Calculations on the mean line of the regular Zr atoms 3 to 5.5 Å from the metal in the orthorhombic Hf0.5Zr0.5O2 in a stack of o-phase Hf₀.₅Zr₀.₅O₂ with W(001) top and bottom electrodes with PBEsol on r2SCAN geometries (remark: one small model of the interface) yield a site-to-site standard deviation of the initial-state Zr 3d binding energy shift of 0.31 eV.
With PBEsol on HSE06 geometries, we obtain for the mean line of the regular Zr atoms inside the orthorhombic Hf0.5Zr0.5O2 in a stack of o-phase Hf₀.₅Zr₀.₅O₂(100) on an amorphous Al₂O₃ layer (remark: one small model of the interface; the alloy is an ordered stand-in) a site-to-site standard deviation of the initial-state Zr 3d binding energy shift of 0.11 eV.
With PBEsol on HSE06 geometries, we obtain for the mean line of the regular Zr atoms inside the monoclinic ZrO2 in a stack of amorphous SiO₂ with a monoclinic ZrO₂(001) overlayer (remark: one small model of the interface) a site-to-site standard deviation of the initial-state Zr 3d binding energy shift of 0.08 eV.
Calculations on the mean line of the regular Zr atoms 3 to 5.5 Å from the metal in the orthorhombic Hf0.5Zr0.5O2 in a stack of TiN(111)/o-Hf₀.₅Zr₀.₅O₂/TiN(111) capacitor with PBEsol on r2SCAN geometries (remark: one small model of the interface) yield a site-to-site standard deviation of the initial-state Zr 3d binding energy shift of 0.06 eV.
With PBEsol on HSE06 geometries, we obtain for the mean line of the regular Zr atoms inside the amorphous ZrO2 in a stack of ZrO₂ on SiO₂/Si(001) (remark: one small model of the interface) a site-to-site standard deviation of the initial-state Zr 3d binding energy shift of 0.20 eV.